SnSrSe$_{2}$ (Cm)
functional: LDA
formation energy per atom: -1.26 eV atom⁻¹

Ni$_{2}$Lu$_{2}$Te (P$\bar{6}$m2)
functional: r2SCAN
formation energy per atom: -0.81 eV atom⁻¹